Calculated properties

Task: estimate the MACE-MPA-0 (machine-learned potential) result for MgZn3S2Te2 [C2].
Answer: isotropic aggregate V_S 2.198 km/s and Debye temperature from elastic wave velocities 248.9 K

Task: estimate the DFT-PBEsol result for monoclinic Ba2SrZn3O6 [C2].
Answer: isotropic aggregate V_S 2.434 km/s, Debye temperature from elastic wave velocities 323.5 K and hole effective mass (harmonic mean over directions) 2.485 m0

Q: What does DFT-PBEsol give for orthorhombic HfScCoNi [Amm2]?
A: The isotropic aggregate V_S is 2.013 km/s and the Debye temperature from elastic wave velocities is 271.1 K.

Q: What does DFT-PBEsol give for tetragonal ordered Sr1.5Ca0.5HgGe [P-4m2]?
A: The isotropic aggregate V_S is 2.117 km/s and the Debye temperature from elastic wave velocities is 230.6 K.